SG4 run on Sc2Ca3O6 (I4/mmm, #139) finished: CBM effective mass = 1.48 m₀